Compound & Space group & Method & Result \\
\hline
MgSr$_{2}$Zn$_{3}$ & Fmmm, No. 69 & r2SCAN & PDOS(E$_{F}$) of strontium 4d orbitals per eV per atom of Sr 1.10; PDOS(E$_{F}$) of zinc 3d orbitals per eV per atom of Zn 0.006 \\
InLa$_{5}$Sn$_{3}$ & P6$_{3}$/mcm, No. 193 & r2SCAN & PDOS(E$_{F}$) of lanthanum 5d orbitals per eV per atom of La 0.93; PDOS(E$_{F}$) of lanthanum 4f orbitals per eV per atom of La 0.098; PDOS(E$_{F}$) of indium 5s orbitals per eV per atom of In 0.021; PDOS(E$_{F}$) of indium 5p orbitals per eV per atom of In 0.65; PDOS(E$_{F}$) of tin 5s orbitals per eV per atom of Sn 0.015; PDOS(E$_{F}$) of tin 5p orbitals per eV per atom of Sn 0.31 \\